Computed values

Formula, Space group, Case, Method, Result
La2 Ni1 O6 Ti1, Fm-3m, -, SevenNet-0 (machine-learned potential), volume 12 Å³/atom
Hf1 O4 Sn1, P21/c, -, DFT (LDA), calculated band gap 2.5 eV
ordered LiTa0.5Nb0.5S3, R3, -, DFT (PBE), density 3.992 g/cm³; mean distance to the nearest neighbour 2.394 Å; lattice constant a 6.238 Å; lattice constant c 17.78 Å; mean distance from the S site to its 4 nearest neighbours 2.547 Å
Si4Ge3C, P-43m, +2% biaxial strain in the (111) plane, DFT (PBEsol), lattice constant a 5.289 Å; density 3.843 g/cm³; mean distance to the nearest neighbour 2.156 Å; shortest distance from Ge to its first shell of neighbours 2.368 Å; longest distance from Ge to its first shell of neighbours 2.399 Å; strain normal to the (111) plane -0.873 %
NiCuSe2S2, P2/m, +4.5% shear strain between [010] and [100], DFT (PBEsol), mean distance to the nearest neighbour 2.283 Å; shortest distance from Se to its first shell of neighbours 2.370 Å; longest distance from Se to its first shell of neighbours 2.425 Å
Co1 Ni2 Ru1 Si8, Cm, -, PET-OMat-S (machine-learned potential), volume 14 Å³/atom
Al2 Lu1 O6 Y1, P4/mmm, pressure: 20 GPa, DFT (PBEsol), volume 9 Å³/atom
Br4 Cd1 Co1, -, nanosheet, DFT (PBE), largest spin moment on one atom 2.489 μB
ordered TiSe0.5S0.5, Pmm2, under biaxial strain of +2.4% in the (010) plane, DFT (LDA), volume 16 Å³/atom
MnFe6Pt, Cmmm, at 4.5 GPa, DFT (PBEsol), magnetic moment 2.0 μB/atom
ordered Ga4Sn0.5Ge0.5O8, P-1, under biaxial strain of -2% in the (010) plane, DFT (r2SCAN), "energy relative to the unstrained cell 9.087 meV/atom; mean in-plane stress, positive in tension -6.265 GPa"
Hg3 Mn4 Pd1, Im-3m, -, DFT (LDA), formation energy 0.4 eV/atom